Simulation summary

## Cu2O (space group Pn-3m), gallium on the copper site, each chemical potential set to the energy per atom of the pure element
HSE06 hybrid DFT results
remark: not checked against measurements
defect formation energy with EF halfway between the VBM and CBM: 0.59 eV
energetically most favorable charge state, Fermi level halfway between VBM and CBM: 0.00 e
E_f(q = +1, EF = E_VBM): -0.18 eV
E_f(q = 0, EF = E_VBM): 0.59 eV

## layered hexagonal (held flat) AlN with B on 16.7% of the cation sites, clamped to the wurtzite phase's (0001) plane at +2% biaxial strain, one quasi-random Al40B8N48 cell
DFT-LDA results
remark: not checked against measurements
lattice parameter a: 3.062 Å
c-axis lattice parameter: 4.545 Å

## OH-terminated amorphous SiO2 (4.1 OH nm⁻²), tricarbonyl(trimethylenemethane)ruthenium adsorbed on a full inhibitor layer of methanesulfonic acid (bound by MeSO3H + OH* → CH3SO3* + H2O; 3.4 per nm²), less one molecule per cell,, in-plane cell area 1.45 nm²
transition-state theory on optB88-vdW//r2SCAN+rVV10 results
remark: not checked against measurements; one patch of a glass that a learned potential made; the slab has a lower form; with estimated vibrations
Arrhenius desorption activation energy of the intact molecule at 250 °C: 0.94 eV
log10 of the first-order rate constant for molecular desorption in s⁻¹ at 150 °C: 6.3
log10 of the first-order rate constant for molecular desorption in s⁻¹ at 250 °C: 8.5
log10 of the first-order rate constant for molecular desorption in s⁻¹ at 350 °C: 9.9

## Al2Ti (space group Cmmm), Al vacancy, the 2d Al site, with the a axis shorter than b
LAK + defect scattering theory results
remark: not checked against measurements
Tr(Δρ0)/(3c) (c → 0): 13.3 μΩ cm per at.%

## bare (110) face of GaAs, Mo atom (bonded to 2 O and 2 Cl, and to As of the surface) of intact adsorbed MoO2Cl2, 0.74 nm⁻² coverage
r2SCAN ΔSCF on r2SCAN+rVV10 geometries results
remark: its lab check passed, but had no case like this; its calibration, in a metal, may not carry over; less sure, as electrons probably drifted into a level that the hole pulls down; functionals disagree widely; less sure for a transition metal in a compound
BE(Mo 3d5/2) relative to E_vac of the surface prior to adsorption (single-line experimental calibration): 236.14 eV

## gas-phase reaction MgEt2 → MgEt + Et
a collision-limit estimate on ωB97M-V//PBE0-D3(BJ) results
remark: not checked against measurements
upper limit of log10 k∞ (k∞ in s⁻¹) at 200 °C: -7.0
upper limit of log10 k∞ (k∞ in s⁻¹) at 300 °C: -2.5
upper limit of log10 k∞ (k∞ in s⁻¹) at 400 °C: 0.7

## InGaZnO4 (space group P2/m), nitrogen-hydrogen pair (N_O–H_i), cation-ordered supercell, global-minimum configuration found per charge state
r2SCAN meta-GGA results
remark: not checked against measurements
lowest eigenvalue of the elastic dipole tensor in charge state 0 (positive for lattice expansion): 3.4 eV
P2 (q = 0), elastic dipole tensor eigenvalue with P1 ≤ P2 ≤ P3 (positive for expansion): 3.9 eV
largest principal value of the elastic dipole tensor in charge state 0 (positive for lattice expansion): 6.7 eV

## C (space group Fd-3m), mode I cleavage on (100), cut across the 0.89 Å interlayer gap
r2SCAN meta-GGA results
remark: on a k-mesh that may miss the band edges
theoretical band gap at a rigid opening of 1.05 Å: 0.00 eV
theoretical band gap at a rigid opening of 1.4 Å: 0.00 eV
theoretical band gap at a rigid opening of 1.9 Å: 0.00 eV
theoretical band gap at a rigid opening of 2.6 Å: 0.00 eV
theoretical band gap at a rigid opening of 3.6 Å: 0.00 eV